Calculations on the initial uptake of bis(ethylcyclopentadienyl)ruthenium after the inhibitor aniline (100 Pa; a layer with a one-molecule gap in each cell wherever it stays) on pristine Ru(0001) compared with an amorphous Si3N4 surface carrying 4.3 NH2 and 4.3 NH groups per nm² (precursor supplied at 10 Pa) with transition-state theory on optB88-vdW//r2SCAN+rVV10 (no better than guessing on published processes) (remark: r2SCAN+rVV10 missed its lab check on sticking probabilities; first steps on ideal surfaces, not a film's selectivity; one patch of a glass that a learned potential made; the slab has a lower form; this approach missed its lab check on selectivity; uptake on Ru(0001) may be too high; uptake on Si3N4 is rough) yield a log10 of the uptake selectivity for Ru(0001) over Si3N4 (ratio of rates) at 150 °C of 20.4, a log10 of the uptake selectivity for Ru(0001) over Si3N4 (ratio of rates) at 250 °C of 17.5 and a log10 of the uptake selectivity for Ru(0001) over Si3N4 (ratio of rates) at 350 °C of 15.5.